Computed values

crystal & space group & method & bulk modulus [GPa] \\
\hline
tetragonal Al5Co & I4/mcm, No. 140 & r²SCAN+rVV10 & 111 \\
dolomite-type B2MnO6Sn & - & r²SCAN+U & 153 \\
In3GaN4 & Cm & r2SCAN & 150 \\
rhombohedral Ba4HfO6 & R-3c, No. 167 & r²SCAN+rVV10 & 88 \\
cubic Cd6SiTe8 & F-43m, No. 216 & r²SCAN+rVV10 & 32 \\
tetragonal KNb2O6Sr & P4/mmm, No. 123 & r2SCAN & 194 \\
orthorhombic Na2OS2Si & Cmc21, No. 36 & r2SCAN & 29 \\
tetragonal BTa4Zn & P4/nbm, No. 125 & r2SCAN & 226 \\
monoclinic Co6FeSi3 & P21/m, No. 11 & r2SCAN & 235 \\
tetragonal Se3Tb4Zn & I4/mmm, No. 139 & r2SCAN & 77 \\
orthorhombic AuCaGe & Pnma, No. 62 & r2SCAN & 75 \\
KMgCl3 & Pnma & r2SCAN & 35 \\
monoclinic GeS3Si & P21/c, No. 14 & r2SCAN & 14 \\
tetragonal AlGa2Ge5Ti4 & I-4m2, No. 119 & PBEsol & 120 \\
orthorhombic Cu2Ni4P6Sr3 & Immm, No. 71 & r2SCAN & 85 \\
tetragonal Pt6TaZn & P4/mmm, No. 123 & PBEsol & 269 \\